DFT results

When N_O in amorphous In-Ga-Zn-O (In:Ga:Zn = 1:1:4) (at an O site originally bonded to Ga at 1.83 Å, Zn at 1.98 Å, In at 2.05 Å) is calculated with DFT (r2SCAN) (remark: a learned potential made the glass; not checked against measurements, and a related check on crystals missed; the RPA puts such levels lower in energy; one site in one model; includes a lasting rearrangement of the glass), the (1-/1+) thermodynamic transition level below the conduction band edge is 0.12 eV. When a shorted capacitor of polar (Pca21) Hf0.5Zr0.5O2 (001) on Ti-ended TiN(111) and under Nb-ended NbN(111) (8 cation planes thick, ordered alloy, rock-salt TiN and rock-salt NbN strained to fit the film, abrupt single-domain model, polarization counted from cubic fluorite, polarized away from the top interface, planes counted from the interface that the polarization points away from) is calculated with r2SCAN+rVV10 (remark: not checked against measurements; an electrode reconstructed; the film became distorted at an interface), the DOS at the Fermi level in cation layer 7 is 0.055 per eV per cation and the DOS at the Fermi level in cation layer 8 is 0.30 per eV per cation. When the reaction HMe-amd* → Me-amd* + H* on Co(0001) (HMe-amd: N,N'-dimethylacetamidine, Me-amd: N,N'-dimethylacetamidinate) is calculated with harmonic transition-state theory on RPBE//rev-vdW-DF2 (remark: the reactant is unbound in this method, so this means little), the log10 of the forward rate constant in s⁻¹ at 200 °C is 12.8, the log10 of the forward rate constant in s⁻¹ at 300 °C is 13.1 and the log10 of the forward rate constant in s⁻¹ at 400 °C is 13.1. We ran optB88-vdW//rev-vdW-DF2 on SiH3N(CH3)2 adsorbed on Si-terminated PtSi(011) (axes b < a < c) precovered with 17.7 Pt per nm² (1.58 nm² cell) (remark: the same calculation in rev-vdW-DF2 missed its lab check on clean surfaces; an adsorbed state may be short-lived; it may split as it lands) and found that its energy of adsorption (negative = exothermic) is -1.34 eV and its adsorption energy difference from the bare surface (positive if weaker) is 0.08 eV. We ran DD-PBE0 on HSE06 geometries on a Si-for-Y substitution neighboring a Zr-for-Y substitution in cubic Y2O3 (charge +1, spin 1/2, on the Y site with 6 O at a mean 2.28 Å and the Y site with 6 O at a mean 2.28 Å, about C1 symmetry, nucleus: Zr with 6 O at 2.05 to 2.76 Å, part of the defect and with the most spin) (remark: not checked against measurements; this charge is never the stable one) and found that its ⁹¹Zr nuclear quadrupole coupling constant (NQCC) is -51.7 MHz. When a wurtzite Al0.67Sc0.33N(0001) capacitor with short-circuited Mo(110) electrodes (8 cation planes thick, ordered alloy with zigzag chains of the rarer cation, bcc Mo strained to fit the film, abrupt single-domain model, with W in place of the metal of the electrode's first plane at its top interface, polarized toward the top interface, at the interface that the polarization points toward) is calculated with r2SCAN+rVV10 (remark: not checked against measurements), the surface density of contacts between the film's Sc and the electrode's W is 16.9 per nm², the closest Sc(film)···W(electrode) contact is 2.79 Å and the average Sc(film)–W(electrode) contact distance is 3.49 Å. When the gas-phase dissociative electron attachment e⁻ + AsMe2(NiPr2) → AsMe(NiPr2)⁻ + CH3 is calculated with B2GP-PLYP-D3(BJ)//ωB97X-D3(BJ) (remark: not checked against measurements), the thermochemical reaction threshold ΔE(0 K) is 1.82 eV. We ran r2SCAN + one-dimensional multiphonon theory with HSE06 coupling on Si on Hf's site next to interstitial H in monoclinic HfO2 (space group P21/c) (net spin 1 μB at charge 0 and 0 μB at charge -1) (remark: one charge is never the lowest (negative U); one vibration describes it poorly; such values missed their lab check badly, and real capture can be far faster) and found that its direct non-radiative multiphonon capture cross-section for electrons at 300 K, defect initially in charge state 0 is 1.7e-15 cm². When an O atom (bonded to 2 Ga and 1 Zn; 2.50 Å from the defect) at an O vacancy holding one H (charge -1; as H on metal; the missing O was bonded to 2 Ga and 1 Zn; nearest metals Ga at 1.5 Å, Ga at 1.5 Å, Zn at 2.1 Å, Zn at 3.5 Å and Zn at 3.6 Å) in amorphous indium gallium zinc oxide with an atomic ratio of In:Ga:Zn = 1:4:1 is calculated with HSE06 on r2SCAN geometries (remark: such values missed their lab check; a learned potential made the glass; metals trap two of the electrons, and in HSE06 such forms are almost never as stable as charge +1), the ¹⁷O quadrupolar coupling constant C_Q is 5.78 MHz. We ran r2SCAN+rVV10 on rescaled rev-vdW-DF2 geometries on diffusion of subsurface H toward the Mo(110) surface (the most weakly bound atom of an adsorbed layer of 10.7 H atoms/nm² (6 per cell), with the others left on the surface, from its most stable site 2.15 to 4.3 Å deep to that up to 2.15 Å deep) (remark: not checked against measurements; not the effective barrier, as the route passes a lower minimum that would trap the atom) and found that its ETS − EIS without zero-point energy is 0.35 eV. We ran HISS on Te on Si's site next to interstitial C in diamond cubic Si (space group Fd-3m) (net spin 1 μB at charge +1 and 0 μB at charge 0) (remark: such values missed their lab check) and found that its photoluminescence linewidth at 0 K for recombination of a conduction-band electron with the defect in charge state +1 is 0.14 eV and its luminescence band width at 0 K for capture of a hole by the defect with charge 0 is 0.15 eV. We ran rev-vdW-DF2 on 1T-SnSe2 (monolayer, free-standing), defect: Pt adatom and found that its favored charge state with the Fermi energy at the gap centre is 0.00 e. We ran rev-vdW-DF2//r2SCAN+rVV10 on the etch step (*Ge)3GeH + F(g) → (*Ge)3Ge• + HF(g) (F• taking H) on Ge(111), with one H on each top Ge atom (1.25 nm² cell) (remark: not checked against measurements) and found that its overall reaction energy (isolated reactants to isolated products) is -3.12 eV. When a Ru-for-Ti substitution in rutile TiO2 (net spin 1 μB at charge -1 and 0 μB at charge -2) is calculated with DFT (r2SCAN) (remark: depends on the cell's size; this method missed its lab check), the (2-/1-) thermodynamic transition level above the valence band edge is 1.87 eV and the (2-/1-) thermodynamic transition level below the conduction band edge is 0.35 eV. We ran harmonic transition-state theory on rev-vdW-DF2 on the reaction AlCl* → Al* + Cl* on Al/Rh-terminated RhAl(110) precovered with 4.9 AlCl per nm² (1.01 nm² cell) (remark: this method missed its lab check on clean surfaces' barriers; an adsorbed state may be short-lived; the barrier may be too high, as the path starts above the reactants' lowest state) and found that its log10 of the reverse reaction rate per site in s⁻¹ at unit coverages and 300 °C is 8.0. We ran PBEsol on HSE06 geometries on an O-for-N substitution neighboring an O-for-N substitution in wurtzite AlN (space group P63mc, hexagonal) (charge +1, spin 1/2, about Cs symmetry, nucleus: Al with 4 N at 1.88 to 1.90 Å, 5.3 Å from the atom with the most spin) (remark: this charge is never the stable one; the isotropic part lacks core polarization) and found that its isotropic ²⁷Al HFCC is 48.0 MHz and its ²⁷Al dipolar hyperfine coupling b (A∥ = a_iso + 2b) is 1.86 MHz. We ran HSE06 on r2SCAN geometries on an O atom (bonded to 2 In and 2 Zn; 2.46 Å from the defect) at an O vacancy (charge +2; the missing O was bonded to 3 In and 1 Zn; nearest metals In at 2.1 Å, In at 2.4 Å, In at 2.7 Å, Zn at 2.8 Å and Zn at 3.4 Å) in amorphous indium gallium zinc oxide with an atomic ratio of In:Ga:Zn = 2:1:3 (remark: such values missed their lab check; a learned potential made the glass; includes a lasting rearrangement of the glass) and found that its ¹⁷O quadrupolar coupling constant C_Q is 3.58 MHz. When the gas-phase dissociative ionization e⁻ + SbCl2(NHtBu) → SbCl2⁺ + NHtBu + 2 e⁻ is calculated with B2GP-PLYP-D3(BJ)//ωB97X-D3(BJ) (remark: not checked against measurements), the thermochemical reaction threshold ΔE(0 K) is 11.02 eV. We ran r2SCAN+rVV10 with PBEsol's Born charges and ε∞ on Mg-alloyed BaZrO3 perovskite with 1 Mg on the Ba sublattice per 8 formula units (stress-free, space group Amm2, pseudocubic axes a ≤ b ≤ c, single domain at 0 K and fixed strain) (remark: not checked against measurements; the cell is polar, so this may be a frozen ferroelectric's response) and found that its ΔD/(ε0 ΔE) along a between E = ±1 MV/cm is 33.8, its electric-field-induced polarisation in the a direction at 1 MV/cm is 2.90 μC/cm² and its stored energy density ∫E dP from 0 to 1 MV/cm along a is 1.44 J/cm³. We ran rev-vdW-DF2//r2SCAN+rVV10 on the etch step (*N)2(*NH)Hf(NH2) + HF(g) → (*N)2(*NH)HfF + NH3(g) (HF replacing NH2; Hf in place of the reacting Si atom; the site also has a dative bond to *NH) on β-Si3N4(0001) surface with 6.0 NH2 groups and 6.0 NH groups per nm² (1.50 nm² cell) (remark: r2SCAN+rVV10 missed its lab check on barriers; a higher saddle may lie on the way; the saddle covers only a later part of the step; the saddle covers only part of the step; the saddle may be that of another motion) and found that its energy barrier for the back reaction from the adsorbed product complex is 0.21 eV. We ran LAK on r2SCAN geometries on cubic SrTiO3 (Pm-3m) with Sb on 6.25% of the Ti sites (1.0×10²¹ cm⁻³) (periodic array of neutral dopants, at the undoped r2SCAN lattice, no spin-orbit coupling) (remark: not checked against measurements; forms that distort the whole host were lower) and found that its εF − εc is 0.148 eV. We ran LAK on r2SCAN geometries on an O atom (bonded to 1 In and 2 Ga; 3.47 Å from the defect) at an O vacancy with one H 4.2 Å away (charge -1; as H on metal; the missing O was bonded to 2 In and 1 Zn; the metals nearest to the vacant site are In at 1.6 Å, In at 1.8 Å, Zn at 2.2 Å, Zn at 2.6 Å and In at 3.4 Å) in low-density a-InGaZnO4 (ρ = 5.24 g/cm³) (remark: such values missed their lab check; a learned potential made the glass; metals trap two of the electrons, and in HSE06 such forms are almost never as stable as charge +1) and found that its ¹⁷O quadrupolar coupling constant C_Q is 4.20 MHz. When an O atom (bonded to C; one of 3 alike) of intact adsorbed Cr(CO)6 on uncovered (0001) face of ruthenium (coverage 0.99 per nm²) is calculated with r2SCAN+rVV10 (remark: at best metastable, as a reacted form is lower), the O–C bond length is 1.14 Å and the z − z(top heavy atom of the adsorbate-free surface) is 4.3 Å. We ran DFT (r2SCAN) on an extra Al atom in phosphosilicate glass with one P to eight Si (charge 0, mean over cells) (remark: the glass is a bond-switching model) and found that its strain energy of the glass at the transition state of migration is 3.59 eV.